Simulation summary

Task: estimate the r2SCAN result for ScAcTeO₆ in P312, No. 149.
Answer: calculated energy gap 3.7 eV

Q: What does r2SCAN give for Ga on the Si site (site 4 of 4) in Pd₃IrNb₄Si₄ in Pm, No. 6 (1 of 8 replaced)?
A: The substitution energy is 0.8 eV.

Q: What does PET-OMAD-S (machine-learned potential) give for AgScSrTe₃ in Cmcm, No. 63?
A: The compression modulus is 41 GPa.

Q: What does r²SCAN+D3(BJ) give for Ti₄HfTe₁₀ in P3̄m1, No. 164?
A: The unit cell dimension a is 3.825 Å and the c-axis lattice parameter is 32.81 Å.